| Crystal | Case | Theory | Remark | Quadrupole coupling C_Q of ¹¹⁵In [MHz] | Field-gradient asymmetry η |
|---|---|---|---|---|---|
| low-density amorphous InGaZnO$_{4}$ (4.75 g/cm³) | In atom (bonded to 4 O; to 5 O without the defect; 3.73 Å from the defect) at an O vacancy holding two H (charge +2; as one H on metal and a hydroxyl; the missing O was bonded to 1 In, 1 Ga and 1 Zn; nearest metals Ga at 1.8 Å, In at 2.1 Å, Zn at 2.6 Å, Ga at 3.1 Å and Zn at 3.8 Å) | r2SCAN meta-GGA | such values missed their lab check, which had only other elements; a learned potential made the glass; the sign means little, as η is near 1 | -298 | 0.94 |